DFT results

Formula; Case; Method; Remark; Result
bare TiN(100); "reaction [C7H5O2]* + Ru(tmm)(CO)3 → [C7H5O2]Ru(tmm)(CO)2* + CO (Ru(tmm)(CO)3 = tricarbonyl(trimethylenemethane)ruthenium) at a full inhibitor layer of benzoic acid (bound by PhCOOH → C7H5O2* + ½ H2; 5.6 per nm²), less one molecule per cell,, 1.78 nm² cell"; rev-vdW-DF2//r2SCAN+rVV10; "not checked against measurements; from a constrained structure, not a true saddle"; "apparent activation energy relative to the separated reactants 7.11 eV; barrier height measured from the adsorbed state 7.44 eV"
clean Cu(111) surface; "reaction Mo(NtBu)2(NMe2)2 → C12H29MoN4* + H* (by C-H scission; Mo(NtBu)2(NMe2)2 = bis(tert-butylimido)bis(dimethylamido)molybdenum), supercell area 1.48 nm², p_gas = 10 Pa"; transition-state theory on optB88-vdW//r2SCAN+rVV10; r2SCAN+rVV10 missed its lab check on sticking probabilities; "log10 of the first-order rate constant for reaction of the adsorbed species, in s⁻¹, at 250 °C 4.7; log10 of the back-reaction rate constant in s⁻¹ at 250 °C 9.5; log10 of the fraction of impinging molecules that react at 250 °C -4.8"
β-Si3N4(0001) with 6.0 OH and 6.0 NH per nm², carrying the product of O-H* + Ru(EtCp)(dmpd) → O-Ru(EtCp)* + Hdmpd; reaction Ru(EtCp)* + H2 → RuH* + EtCpH, supercell area 1.50 nm², p_gas = 10 Pa; transition-state theory on r2SCAN+rVV10; "not checked against measurements; a lower path may exist; includes a rearrangement of the surface; the reference surface relaxed to a lower form; the slab has a lower form; with estimated vibrations"; "log10 of the frequency factor for reaction of the adsorbed molecule in s⁻¹ at 250 °C 12.7; log10 of the first-order rate constant for reaction of the adsorbed species, in s⁻¹, at 250 °C -1.5"
OH-terminated amorphous HfO2 (6.7 OH nm⁻²); reaction Si2H6 → SiH3* + SiH3*, supercell area 1.19 nm², p_gas = 10 Pa; transition-state theory on HSE06-D3(BJ)//r2SCAN+rVV10; "r2SCAN+rVV10 missed its lab check on sticking probabilities; one patch of a glass that a learned potential made; other bonds change too; the product can fall back, so it assumes a further step that takes 1 s; with estimated vibrations"; "log10(r_net / s⁻¹) per site at 150 °C, competing reactions neglected -4.5; log10(r_net / s⁻¹) per site at 250 °C, competing reactions neglected -6.2; log10(r_net / s⁻¹) per site at 350 °C, competing reactions neglected -7.4; log10(r_net / s⁻¹) per site at 450 °C, competing reactions neglected -8.2"
OH-terminated amorphous SiO2 (4.1 OH nm⁻²); "reaction O-H* + AlH3(NMe3) → O-AlH2(NMe3)* + H2 (AlH3(NMe3) = trihydrido(trimethylamine)aluminium) at a full inhibitor layer of (dimethylamino)trimethylsilane (bound by SiMe3(NMe2) + H* → SiC3H9* + C2H7N; 2.8 per nm²), supercell area 1.45 nm², p_gas = 10 Pa"; transition-state theory on optB88-vdW//r2SCAN+rVV10; "not checked against measurements; one patch of a glass that a learned potential made; the slab has a lower form; with estimated vibrations"; log10 of the first-order rate constant for reaction of the adsorbed species, in s⁻¹, at 250 °C 0.4
clean Ru(0001) surface; "bis(cyclopentadienyl)dimethylhafnium adsorbed on a full inhibitor layer of acetic acid (bound by AcOH → C2H3O2* + ½ H2; 7.6 per nm²), supercell area 1.57 nm², p_gas = 10 Pa"; transition-state theory on r2SCAN+rVV10; "not checked against measurements; with estimated vibrations"; lg θ_eq for molecular adsorption at 250 °C, with no reactions considered -10.2
bare Mo(110); reaction WCl5 → WCl* + Cl* + Cl* + Cl* + Cl*, 1.12 nm² cell, gas at 10 Pa; transition-state theory on r2SCAN+rVV10; "this method missed its lab check on sticking probabilities; an upper limit; no saddle was found"; log10 of the fraction of impinging molecules that react at 250 °C 0.0
a-WO3 surface (4.1 OH nm⁻²) representing the native oxide of tungsten; "HfCl4 adsorbed on a full inhibitor layer of butylphosphonic acid (bound by BuPO3H2 + OH* → PC4H10O3* + H2O; 1.4 per nm²), less one molecule per cell,, 1.46 nm² supercell"; r2SCAN+rVV10; one patch of a glass that a learned potential made; "shortest chlorine–hydrogen distance, from the molecule to an inhibitor 2.40 angstrom; shortest hafnium–oxygen distance, from the molecule to an inhibitor 2.44 angstrom; nearest-neighbour distance from the molecule's Hf to surface O 2.18 angstrom; z-position of the precursor Hf relative to the top heavy atom of the undisturbed layer -0.3 angstrom; net charge of the adsorbed molecule by Bader charge analysis -0.04 e"
Si(100)-(2×1), with one H on each dimer atom; "reaction C4H10O3P* + H2 → BuPO3H2 + H* at a full inhibitor layer of butylphosphonic acid (bound by BuPO3H2 + H* → PC4H10O3* + H2; 5.1 per nm²), 1.18 nm² cell"; HSE06-D3(BJ)//r2SCAN+rVV10; r2SCAN+rVV10 missed its lab check on layers' densities and losses; ΔE_rxn (separated reactants → separated products) 1.61 eV
amorphous Al2O3 with 7.2 OH per nm²; "reaction O-H* + InMe3 → O-InMe2* + CH4 (InMe3 = trimethylindium) at a full inhibitor layer of aniline (bound by aniline + OH* → C6H6N* + H2O; 4.5 per nm²), 1.11 nm² cell"; r2SCAN+rVV10; "one patch of a glass that a learned potential made; the slab has a lower form"; "H–C distance of the forming or breaking bond in the activated complex 1.46 angstrom; In–O distance of the forming or breaking bond in the activated complex 3.47 angstrom; O–H distance of the forming or breaking bond in the activated complex 1.19 angstrom; In–C distance of the forming or breaking bond in the activated complex 2.31 angstrom"
clean W(110) surface; "reaction Hf(NMe2)4 → C8H23HfN4* + H* (by C-H scission; Hf(NMe2)4 = tetrakis(dimethylamido)hafnium) at a full inhibitor layer of tris(dimethylamino)(methyl)silane (bound by SiMe(NMe2)3 → SiC5H15N2* + C2H6N*; 1.3 per nm²), supercell area 1.48 nm², p_gas = 10 Pa"; transition-state theory on optB88-vdW//r2SCAN+rVV10; "not checked against measurements; a product has no bond to the surface, and might desorb; an unconfirmed saddle; the inhibitors move aside, over an unknown barrier; with estimated vibrations"; log10 of the back-reaction rate constant in s⁻¹ at 250 °C 5.0